Calculated properties

| Formula | Space group | Case | Method | Remark | Result |
|---|---|---|---|---|---|
| Sn$_2$HgSeTe$_2$ | P$\bar{3}$m1 | - | DFT-PBE | - | cell volume per atom 29.8 Å3/atom |
| RuNbO4 | Cmmm | - | DFT-PBEsol | doubtful: it includes the strain energy of another functional's geometry | E$_f$ -1.88 eV/atom |
| NaLiNb$_2$O$_6$ | R3 | - | DFT-PBE | - | conduction-band effective mass 1.34 m0 |
| SnSi$_2$CGe$_2$ | I$\bar{4}$m2 | (001)-plane biaxial strain: +1.6% | DFT-PBEsol | - | cell volume per atom 19.2 Å3/atom |